First-principles data

When clean NiAl(110) with adsorbed SOCl₂ (adsorbed without dissociation, 1.08/nm²) is calculated with r2SCAN+rVV10 (remark: at best metastable, as a reacted form is lower in r2SCAN+rVV10), the closest bonding distance of adsorbate S to surface Al is 2.92 Å, the largest change in S-Cl bond length on adsorption is 0.009 Å and the largest change in S-O bond length on adsorption is 0.001 Å.
When EtSH adsorbed on bare Al(111) (coverage 0.91 per nm², intact) is calculated with r2SCAN+rVV10, the closest bonding distance of adsorbate S to surface Al is 2.61 Å and the largest change in S-C bond length on adsorption is 0.014 Å.
We ran r2SCAN+rVV10 on H₂S on AlN(0001) carrying F at a 3:4 ratio to the top Al atoms (adsorbed without dissociation, 1.00/nm²) (remark: the slab has an unscreened polarization field; a bond of the surface opens) and found that its closest bonding distance of adsorbate S to surface Al is 2.38 Å, its shortest H···F hydrogen-bond distance (adsorbate S-H donor) is 1.94 Å and its largest change in S-H bond length on adsorption is 0.018 Å.
When H₂S adsorbed on amorphous Al₂O₃ with 7.2 F per nm² (adsorbed without dissociation, 0.90/nm²) is calculated with r2SCAN+rVV10 (remark: one small patch, and a learned potential made the glass; the surface is metastable, as it has a lower form; a bond of the surface opens), the closest bonding distance of adsorbate S to surface Al is 2.50 Å, the shortest H···F hydrogen-bond distance (adsorbate S-H donor) is 2.05 Å and the largest change in S-H bond length on adsorption is 0.018 Å.